Computed values

| crystal | space group | theory | remark | result |
|---|---|---|---|---|
| intermetallic V2Ni9Pt | P4/mmm, no. 123 | DFT-r2SCAN | - | real part of the dielectric function at 633 nm -12; absorptive part ε2 of the complex permittivity for 633 nm light 42 |
| ordered ScAs0.8P0.2 | I4/m, no. 87 | DFT-r2SCAN | - | ε2^inter(0.5 eV) 3.2; ε2^inter(0.75 eV) 0.66; ε2^inter(1 eV) 4.1; ε2^inter(1.25 eV) 15; ε2^inter(1.5 eV) 16; ε2^inter(2 eV) 14 |
| Hf5PdSb3 | P63/mcm | DFT-r2SCAN | - | real part of the dielectric function at 633 nm 2.3; absorptive part ε2 of the complex permittivity for 633 nm light 22 |
| C12H12N4O8P2Zn2 | P21/c, no. 14 | r2SCAN+rVV10 shifted to the HSE06 gap | - | RI at 589 nm (vibration direction 45° from a) 1.62; refractive index at 589 nm for light polarized along b 1.82; n (λ = 589 nm, E at 17° to c) 1.96 |
| intermetallic CrIr8 | I4/mmm, no. 139 | DFT-r2SCAN | - | Cr magnetic moment 2.04 μ_B |
| Y3Pt4Ge6 (yttrium platinum germanide) | P21/m, no. 11 | DFT-r2SCAN | - | modulus of elasticity in shear 40.8 GPa; E-modulus 111 GPa; Poisson's ratio 0.36; volumetric mass density 9.96 g/cc; bulk modulus (K) 130 GPa; universal anisotropy index A^U 0.50 |
| TiCoNiSi (titanium cobalt nickel silicide) | F-43m, no. 216 | DFT-r2SCAN | With all its spins parallel, the crystal lies 52 meV per spin above this order in r2SCAN, which is far more than in the model. So its spins don't follow the model, and none of these values can be relied on | avg. spin mag. moment per Co (own + induced) 1.53 μ_B |
| BaLu2O4 | Fd-3m | DFT-r2SCAN | - | modulus of elasticity in shear 34.6 GPa; E-modulus 94.7 GPa; Poisson's ratio 0.37; volumetric mass density 7.81 g/cc; bulk modulus (K) 120 GPa; universal anisotropy index A^U 1.2 |